Pr$_{2}$TiO$_{5}$ (Pnma, No. 62), at T = 600 K | r2SCAN meta-GGA | lattice thermal conductivity: 2.6 W/(m K) | isotopically pure lattice thermal conductivity: 2.6 W/(m K) | lattice thermal conductivity in 100 nm grains: 2.1 W/(m K) | lattice thermal diffusivity: 1.0 mm²/s | isochoric heat capacity: 2.55 MJ/(m³ K) | heat capacity weighted anharmonic linewidth percent of frequency: 6.0
Rb$_{2}$W$_{3}$O$_{9}$(TeO$_{3}$) (P31c, No. 159), at T = 300 K | r2SCAN meta-GGA | lattice thermal conductivity: 1.2 W/(m K) | isotopically pure lattice thermal conductivity: 1.2 W/(m K) | lattice thermal conductivity in 100 nm grains: 1.1 W/(m K) | lattice thermal diffusivity: 0.59 mm²/s | isochoric heat capacity: 2.02 MJ/(m³ K) | heat capacity weighted anharmonic linewidth percent of frequency: 3.0
Pt$_{2}$AlCrO$_{8}$ (Immm, No. 71), at T = 300 K | r2SCAN meta-GGA (remark: metallic, and in good metals electrons carry most of the heat; the lattice part leaves out scattering by electrons, so may be too high) | lattice thermal conductivity (a): 72 W/(m K) | lattice thermal conductivity (b): 43 W/(m K) | lattice thermal conductivity (c): 29 W/(m K)
SrSnSi$_{3}$O$_{9}$ (P$\bar{6}$c2, No. 188), at T = 300 K | r2SCAN meta-GGA | lattice thermal conductivity: 3.7 W/(m K) | isotopically pure lattice thermal conductivity: 3.8 W/(m K) | lattice thermal conductivity in 100 nm grains: 2.6 W/(m K) | lattice thermal diffusivity: 1.8 mm²/s | isochoric heat capacity: 2.03 MJ/(m³ K) | heat capacity weighted anharmonic linewidth percent of frequency: 1.6
Ag$_{2}$MgSnS$_{4}$ (I$\bar{4}$, No. 82), at T = 300 K | r2SCAN meta-GGA | lattice thermal conductivity: 0.74 W/(m K) | isotopically pure lattice thermal conductivity: 0.74 W/(m K) | lattice thermal conductivity in 100 nm grains: 0.58 W/(m K) | lattice thermal diffusivity: 0.46 mm²/s | isochoric heat capacity: 1.59 MJ/(m³ K) | heat capacity weighted anharmonic linewidth percent of frequency: 4.9
Cd$_{3}$TeSe$_{2}$ (Fdd2, No. 43), at T = 300 K | r2SCAN+rVV10 | lattice thermal conductivity (a): 2.6 W/(m K) | lattice thermal conductivity (b): 2.7 W/(m K) | lattice thermal conductivity (c): 2.9 W/(m K)
InSbS3 (Pnma), at 300 K | r2SCAN+rVV10 | lattice thermal conductivity: 1.4 W/(m K) | isotopically pure lattice thermal conductivity: 1.4 W/(m K) | lattice thermal conductivity in 100 nm grains: 1.2 W/(m K) | lattice thermal diffusivity: 0.87 mm²/s | isochoric heat capacity: 1.62 MJ/(m³ K) | heat capacity weighted anharmonic linewidth percent of frequency: 4.3
Sr$_{3}$ZnON$_{2}$ (P4/mmm, No. 123), at T = 600 K | r2SCAN meta-GGA | lattice thermal conductivity: 2.7 W/(m K) | isotopically pure lattice thermal conductivity: 2.7 W/(m K) | lattice thermal conductivity in 100 nm grains: 2.2 W/(m K) | lattice thermal diffusivity: 1.2 mm²/s | isochoric heat capacity: 2.17 MJ/(m³ K) | heat capacity weighted anharmonic linewidth percent of frequency: 7.1